* AuPbSeF (P4/nmm), on the lattice of AgPbSeF: optB88-vdW mean electron mass 0.38 electron masses
* Cu$_{2}$MnSiSSe$_{3}$ (Cm): DFT (r2SCAN) mean electron mass 1.53 electron masses
* SrPb2SnTe3S (Pm), +1% uniaxial strain along [100]: HLE17 mean electron mass 0.37 electron masses
* PbSnS$_{2}$ (P-1): rev-vdW-DF2 mean electron mass 0.25 electron masses
* Tl$_{2}$GaAl$_{2}$N$_{5}$ (I-4m2), on the lattice of In2GaAl2N5: mBJ mean electron mass 0.15 electron masses
* Sc$_{3}$Ga$_{2}$Al$_{3}$N$_{8}$ (Cmm2): DFT (PBEsol) mean electron mass 0.46 electron masses
* BeZn4Se2Te3 (R3m): rMS-RPBEl mean electron mass 0.13 electron masses
* Rb$_{4}$O$_{8}$ICl$_{3}$ (Imm2), +2% uniaxial strain along [010]: HLE16 (remark: doubtful) mean electron mass 1.06 electron masses
* ZnCN$_{2}$ (zinc cyanamide) (R-3m): DFT (r2SCAN) mean electron mass 0.67 electron masses
* AlB$_{3}$N$_{3}$P (P-6m2): r2SCAN+rVV10 mean electron mass 0.31 electron masses
* NaSr$_{2}$Pb$_{2}$B$_{3}$N$_{6}$ (Fmmm): DFT (r2SCAN) mean electron mass 0.48 electron masses
* SrB$_{2}$O$_{4}$ (strontium metaborate) (Cccm), on the lattice of CaB2O4: SCAN mean electron mass 0.90 electron masses
* CsLuCdSe$_{3}$ (Cmcm), on the lattice of CsLuCdTe3: optB88-vdW mean electron mass 0.21 electron masses
* AgInSe$_{2}$ (silver indium selenide) (P4$_{2}$/m), +0.5% uniaxial strain along [100]: DFT (PBEsol) mean electron mass 0.40 electron masses
* LaInSeTe (R3m): DFT (r2SCAN) mean electron mass 0.89 electron masses
* InSe (C2/m), -1.5% biaxial strain in the (100) plane: optPBE-vdW mean electron mass 0.21 electron masses [expt.: unstrained InSe (phase not stated): electron mass = 0.143 m_e]
* Al$_{2}$ZnSnN$_{4}$ (Pm), on the lattice of Sc2ZnSnN4: mBEEF mean electron mass 0.14 electron masses
* CdHgZn$_{2}$S$_{3}$Se (Cm): r2SCAN+rVV10 mean electron mass 0.13 electron masses
* MgZrTe$_{2}$ (P6$_{3}$/mmc), at 0.5 GPa: TM (remark: doubtful: the gap is so narrow that the bands may be inverted) mean electron mass 0.60 electron masses
* BaSrPt2O6 (P3m1): DFT (PBEsol) mean electron mass 2.55 electron masses
* C6H4S4 (P21/c), at 6 GPa: rVV10 mean electron mass 1.04 electron masses
* Al$_{4}$NPAs$_{2}$ (P-4m2): TASK mean electron mass 0.26 electron masses
* Y$_{3}$LuC$_{3}$ (Cc): r2SCAN+SOC mean electron mass 0.23 electron masses
* C22H24S2 (P-1), at 3 GPa: DFT-LDA mean electron mass 3.90 electron masses
* C$_{18}$H$_{8}$B$_{2}$N$_{4}$O$_{4}$ (P-1), at 2 GPa: rVV10 (remark: doubtful: two programs disagree under rVV10) mean electron mass 2.27 electron masses
* 2H-ScCuO$_{2}$ (P6$_{3}$/mmc), +1.5% uniaxial strain along [0001], other dimensions held: DFT (PBEsol) mean electron mass 1.09 electron masses
* α-krypton difluoride, at 1 GPa: vdW-DF2 mean electron mass 1.08 electron masses
* Cd3Zn2Te5 (R3m): WC mean electron mass 0.07 electron masses
* C$_{6}$H$_{6}$AlIO$_{2}$ (P-1): HSE06+D3 (remark: doubtful) mean electron mass 4.58 electron masses
* Bi2O3 (P-421c), +1% biaxial strain in the (001) plane: DFT (r2SCAN) mean electron mass 0.36 electron masses
* Pb$_{3}$WO$_{6}$ (Fm-3m), at 3 GPa: DFT (r2SCAN) mean electron mass 0.39 electron masses
* SnGe$_{2}$Br$_{6}$ (C2/m): mTASK mean electron mass 0.56 electron masses